First-principles data

Compound	System	Functional	Remark	Distance of the departing oxygen atom from the attacked silicon atom [Å]	Distance from the molecule-derived Cl to the attacked Si site [Å]	Distance of the transferred hydrogen atom from the molecule's chlorine atom [Å]	r(leaving O···transferred H) [Å]
a-HfSiO4	reaction Si-O + HCl → Si-Cl + H-O of one molecule with one Si-O bond, at one 1.65 Å bond picked as typical, with the attacked Si bonded to 4 O, and the leaving O to 1 Si and 2 Hf at angles of 125° and 137° to the bond, in the product	r2SCAN+rVV10	a learned potential made the glass; other bonds change too	3.01	2.14	2.54	0.97
a-Zn2SiO4	reaction Si-O + HCl → Si-Cl + H-O of one molecule with one Si-O bond, at one 1.63 Å bond picked for a low transition state, with the attacked Si bonded to 4 O, and the leaving O to 1 Si and 2 Zn at angles of 98° and 110° to the bond, in the product	r2SCAN+rVV10	a learned potential made the glass; other bonds change too; the molecule splits at another bond first	2.73	2.14	3.70	0.97